Calculated properties

| Formula | System | Theory | Remark | Result |
|---|---|---|---|---|
| atomic layer deposition (thermal) of cobalt on Co(0001) from Co(tmeda)Cl₂ and then Si₂H₆ | doses: 10 Pa for 2 s then 100 Pa for 10 s, with 5 s purges, tmeda: tetramethylethylenediamine | a mean-field microkinetic model on optB88-vdW//rev-vdW-DF2 (worse than guessing on published processes) | this model missed its lab check; the model has no sink for the precursor's carbon, so any that stays limits growth; some by-products' volatility is assumed; saturation is unsure, as dense layers rebuild the surface; self-limited growth, with solid C favoured | net Co atom uptake per ALD cycle at 200 °C 0.19 atoms/nm²; net Co atom uptake per ALD cycle at 400 °C 7.1 atoms/nm² |
| thermal ALD of CoSi2 on Co/Si-terminated CoSi2(110) from Co(iPr-dad)2, then SiH3N(CH3)2 | doses: 10 Pa for 2 s then 100 Pa for 10 s, with 5 s purges, iPr-dad: 1,4-diisopropyl-1,4-diazabutadiene | a mean-field microkinetic model on r²SCAN+rVV10//rev-vdW-DF2 (worse than guessing on published processes) | this model missed its lab check; the model has no sink for the precursor's carbon, so any that stays limits growth; no growth of CoSi2, with solid C favoured; that may be false, as this functional puts deposition too far uphill | net Co atom uptake per ALD cycle at 100 °C 0.00 atoms/nm²; net Si atom uptake per ALD cycle at 100 °C 0.00 atoms/nm²; net Co atom uptake per ALD cycle at 400 °C 0.00 atoms/nm²; net Si atom uptake per ALD cycle at 400 °C 0.00 atoms/nm² |